| compound | symmetry | functional | net magnetic moment μ [Bohr magnetons per atom] |
|---|---|---|---|
| Ni$_5$Ca$_2$O$_{12}$ | P$\bar{1}$ | r2SCAN+U | 0.00 |